low-density a-InGaZnO₄ model with ρ = 4.75 g·cm⁻³, Zn atom (neighbours O at 1.84, 1.90 and 1.93 Å; H at 1.74 Å; nearest metal Ga at 2.91 Å; 1.74 Å from the defect) at interstitial H (charge 0; as H on metal; nearest metals Zn at 1.7 Å, In at 2.6 Å, In at 2.8 Å, In at 3.0 Å and Ga at 3.2 Å) / HSE06 on r2SCAN geometries (remark: a learned potential made the glass; the structure isn't a minimum in HSE06; this form is never the stable one in HSE06) / s-orbital spin population in the atom's PAW sphere -0.010 electrons / atomic p spin population (PAW sphere) 0.027 electrons / d spin density integrated over the atom's PAW sphere 0.065 electrons